First-principles data

orthorhombic LuNiSi (lutetium nickel silicide) (No. 62) by DFT-r2SCAN -> spectral bandwidth of optical hyperbolicity 0.00 eV, C* 7, color coordinate L* 75, CIELAB a* 0.00, b* component in CIE L*a*b* color space 7, lowest plasma energy Ep over electric-field directions 3.06 eV
alpha-TiPd by DFT-r2SCAN -> spectral bandwidth of optical hyperbolicity 0.00 eV, C* 2, color coordinate L* 75, CIELAB a* 1, b* component in CIE L*a*b* color space -1, lowest plasma energy Ep over electric-field directions 3.80 eV
rhombohedral Pd-Zn-Al compound Pd4ZnAl3 (No. 166) by DFT-r2SCAN -> spectral bandwidth of optical hyperbolicity 0.00 eV, C* 48, color coordinate L* 85, CIELAB a* 4, b* component in CIE L*a*b* color space 48, lowest plasma energy Ep over electric-field directions 7.32 eV
SrCa3Pt (Amm2) by DFT-r2SCAN -> spectral bandwidth of optical hyperbolicity 0.00 eV, C* 14, color coordinate L* 84, CIELAB a* -3, b* component in CIE L*a*b* color space 14, lowest plasma energy Ep over electric-field directions 2.65 eV